Computed values

## 5-fold site of α-AlF$_3$(01$\bar{1}$2), reaction Al* + 3 F* + 2 Hacac(g) → Al vacancy + AlF(acac)2(g) + 2 HF(g) at a top Al atom (originally bonded to 5 F), A = 1.92 nm² per surface cell
HSE06-D3(BJ)//r2SCAN+rVV10 results
remark: r2SCAN+rVV10 missed its lab check on which materials etch
overall reaction energy per atom removed: 4.13 eV

## MgCl$_2$(10$\bar{1}$4) surface, reaction Mg* + 2 Cl* + iPrOH(g) → Mg vacancy + MgCl(OiPr)(g) + HCl(g) at a top Mg atom (originally bonded to 5 Cl), A = 1.56 nm² per surface cell
RPBE//r2SCAN+rVV10 results
remark: r2SCAN+rVV10 missed its lab check on which materials etch
overall reaction energy per atom removed: 2.85 eV

## fluorinated (0001)-oriented alpha-phase Al$_2$O$_3$, fluorine areal density 15.3×10¹⁴ cm⁻², reaction Al* + 3 F* + 2 NMe3(g) → Al vacancy + AlF3(NMe3)2(g) at a top Al atom (originally bonded to 3 O and 3 F), A = 1.37 nm² per surface cell
ωB97M-V//r2SCAN+rVV10 results
remark: not checked against measurements
overall reaction energy per atom removed: 1.56 eV

## GaF$_3$ bulk (space group R-3c), etch reaction GaF3(s) + 3 CH4(g) → Ga(CH3)3(g) + 3 HF(g)
rev-vdW-DF2//r2SCAN+rVV10 results
remark: only r2SCAN+rVV10 has a lab check's verdict
overall reaction energy per atom removed: 5.06 eV